crystal	space group	case	theory	remark	result	expt.
NaLi2LaP2	P-3m1	(11-20) surface, 10.7 Å film	DFT-r2SCAN	-	ionisation energy 3.91 eV	-
Ta2O5	Cmmm	neutral C interstitial, 28-atom cell	DSH	-	calculated largest gap near E_F 3.619 eV; calculated highest occupied to lowest unoccupied eigenvalue gap 3.619 eV	undoped Ta2O5 (phase not stated): band gap 4.0 eV
IrCo7Si8	R3	Fe substituting for Co (site 3 of 3), 1 in 14	r2SCAN+rVV10	doubtful: it includes the strain energy of another functional's geometry	substitution energy E_sub 0.58 eV	-
Rb2MnF5	P4/mmm, tetragonal	Mg substituting for Mn (Mg_Mn), substituted fraction x = 1/4	PBE0	doubtful	calculated largest gap near E_F 3.105 eV	-
α-Ti2O3	-	Pb substituting for Ti (Pb_Ti), substituted fraction x = 1/16	EV93	doubtful: the average over energy may be far from the value at the Fermi level itself, and can even change the other way	density of states within about 0.4 eV of the Fermi energy 0.517 states/eV per atom	-
Ta5Nb2MoC8	C2/m, monoclinic	vanadium substituting for Nb, substituted fraction x = 1/4	DFT-r2SCAN	-	a-axis lattice constant 10.85 Å; lattice constant b 6.282 Å; c-axis lattice parameter 6.276 Å; average nearest-neighbor distance at the 6-coordinate dopant site 2.189 Å; per-atom volume change ΔV/V_0 -1.105 %	-
ScPt2Zn	P6_3/mmc, hexagonal	-	PET-OMAD-S (machine-learned potential)	-	bulk modulus B 149 GPa	-
Y3Cu7Zn2	C2/m, monoclinic	Ta substituting for Y (Ta_Y) (16-fold site), substituted fraction x = 1/9	DFT-r2SCAN	-	substitution energy E_sub 1.76 eV	-
LiInSi2O6 clinopyroxene(001) surface	-	thickness t = 10.1 Å	vdW-DF	doubtful: it includes the strain energy of another functional's geometry	surface energy per unit area 1.37 J/m²	-
Ru2Co2NiAl5	-	slab cut parallel to the (11-20) plane, film thickness ~8 Å, plane indexed on the ordered lattice, Si replacing the outermost Al atoms	DFT-PBEsol	doubtful	maximum site-projected spin moment 0.167 Bohr magnetons	-
SrWO4(010) surface	Cmc2_1, orthorhombic	thickness t = 14.5 Å	mBEEF	-	ionisation energy 7.14 eV	-
V4Cr3	Cm	(010) surface, 4.3 Å film	MS-PBEl	-	vacuum work function 3.65 eV	-
Nb2C	P-3m1, trigonal	O substituting for C (O_C), substituted fraction x = 1/9	DFT-r2SCAN	-	substitution energy E_sub -1.97 eV	-
AuAgIn	I4mm, tetragonal	neutral Ag monovacancy (V_Ag), 27-atom supercell	DFT-r2SCAN	-	density of states within about 0.4 eV of the Fermi energy 0.322 states/eV per atom	-
SnSi2Ge3	Cmc2_1, orthorhombic	-	DFT (LDA)	-	density of states within about 0.4 eV of the Fermi energy 0.114 states/eV per atom	-
TiTaCo2Al4	P4mm, tetragonal	Hf substituting for Ta (Hf_Ta), substituted fraction x = 1/4	DFT-HSE06	-	substitution energy E_sub -0.31 eV	-
KNO2(010) surface	P2_1/c, monoclinic	thickness t = 4.8 Å	DFT-r2SCAN	-	ionisation energy 5.33 eV	-
Mg2Al2S2Se3	-	neutral Se vacancy (3-fold site) in a sheet, 36-atom cell	DFT-HSE06	-	EA 4.29 eV	-
RuCoCu2Al6(11-20) surface	P3m1, trigonal	thickness t = 4.1 Å	WC	-	vacuum work function 4.28 eV	-
Sn3AsTe2	-	slab cut parallel to the (110) plane, film thickness ~12 Å, plane indexed on the ordered lattice, Hf replacing the outermost Sn atoms	DFT-PBEsol	-	⟨d_NN⟩ 2.783 Å; separation of the outermost nuclei along the surface normal 10.10 Å; substituent–host nearest-neighbor distance in the film 2.707 Å	-
CrIr3	Pm-3m, cubic	-	r2SCAN+SOC	-	density of states within about 0.2 eV of the Fermi energy 0.660 states/eV per atom; maximum site-projected spin moment 2.388 Bohr magnetons; maximum on-site orbital magnetic moment (absolute value) 0.082 Bohr magnetons	-
SmTl	Pm-3m, cubic	neutral Tl monovacancy (V_Tl), supercell size: 32 atoms, chemical potential limit: Sm-rich	DFT-r2SCAN	-	E_f 0.38 eV	-
Mn8Si	I4/mmm, tetragonal	-	DFT-PBEsol	-	calculated E_g 0.00 eV	-
LN-type ZnSnO3	-	Si substituting for Sn (Si_Sn), substituted fraction x = 1/8	evGW@r2SCAN	-	calculated largest gap near E_F 3.690 eV; calculated highest occupied to lowest unoccupied eigenvalue gap 3.690 eV	undoped ZnSnO3 (R3c): band gap 3.4 eV